DFT results

monoclinic Ag₂CdS₃SeSn (space group Cm) by MACE-MPA-0 (machine-learned potential) -> bulk modulus K 46 GPa
tetragonal CrHf₂Ir (space group P4/mmm) by r²SCAN -> bulk modulus K 173 GPa
SbGaO2Se (space group P4mm) by GGA-PBEsol -> bulk modulus K 104 GPa
trigonal Ga₂In₂PSb₃ (space group P3m1) by GGA-PBEsol -> bulk modulus K 51 GPa
hexagonal GaIrSc (space group P6̄2m) by PET-OMat-S (machine-learned potential) -> bulk modulus K 130 GPa
K2O6IBr (space group R3m) by GGA-PBEsol -> bulk modulus K 22 GPa
NiAuIn2 (space group P-3m1) by GGA-PBEsol -> bulk modulus K 102 GPa
tetragonal Ag₆NiZn (space group P4/mmm) by MACE-MPA-0 (machine-learned potential) -> bulk modulus K 87 GPa
FeCo3Ni8 (space group P-31m) by PET-OMat-S (machine-learned potential) -> bulk modulus K 183 GPa
tetragonal CoPt₈ (space group I4/mmm) by EAM (force field) -> bulk modulus K 288 GPa
trigonal AlB₂N₂P (space group P3m1) by rVV10 -> bulk modulus K 88 GPa
Y4N2S2Se (space group C2/m) by GGA-PBEsol -> bulk modulus K 81 GPa
cubic CoGaRh₂V₁₂ (space group Fm3̄) by MACE-MPA-0 (machine-learned potential) -> bulk modulus K 168 GPa
Ga5NPAs3 (space group Imm2) by GGA-PBEsol -> bulk modulus K 84 GPa
orthorhombic GeO₄Pb (space group Pnc2) by GGA-PBEsol -> bulk modulus K 165 GPa
orthorhombic ordered HgSe₀.₄Te₀.₆ (space group Imm2) by Stillinger-Weber (force field) -> bulk modulus K 46 GPa
orthorhombic CCr₂Cu (space group Pmmn) by PET-OMat-S (machine-learned potential) -> bulk modulus K 144 GPa
orthorhombic ordered Cd₀.₇₅Zn₀.₂₅O (space group Cmmm) by MACE-MPA-0 (machine-learned potential) -> bulk modulus K 112 GPa
monoclinic BeHg₂SeTe₃Zn (space group Pm) by PET-MAD-S 1.6 (machine-learned potential) -> bulk modulus K 46 GPa
Pt2CuAl (space group Pmmm) by PET-OMAD-S (machine-learned potential) -> bulk modulus K 202 GPa
monoclinic CuLaSrTe₃ (space group P2₁/m) by PET-OMat-S (machine-learned potential) -> bulk modulus K 34 GPa
orthorhombic Nb₅Sn (space group Cmmm) by GGA-PBEsol -> bulk modulus K 175 GPa
orthorhombic Al₃CoIr₂Rh₃Ti₃ (space group Imm2) by GGA-PBEsol -> bulk modulus K 224 GPa
PdNiAu6 (space group I4/mmm) by EAM (force field) -> bulk modulus K 169 GPa